First-principles data

| Compound | Symmetry | System | Functional | Remark | Result |
|---|---|---|---|---|---|
| BaZn2Sb2 | - | (100)-oriented slab, thickness ≈ 13 Å, indices referred to the ordered cell, Cd substituted for the outermost Zn | SOGGA | - | electronic density of states near the Fermi level (within about 0.2 eV) 0.445 states/eV per atom |
| Mg3NiIn3Ge2 | P31m, trigonal | neutral vacancy on the In sublattice, 27-atom supercell, referenced to the pure elements | r2SCAN+rVV10 | doubtful: it includes the strain energy of another functional's geometry | ΔE_f 1.17 eV |
| LaRu2Ga2B | P4/mmm | Sn substituting for Ga, 1 in 8 | HSE06 | - | ΔE_sub 0.40 eV |
| Ga6P2AsSb3 | P3m1, trigonal | Ge-on-Sb substitution (site 2 of 3), 1 out of 9 | BEEF-vdW | doubtful | ΔE_sub 0.23 eV |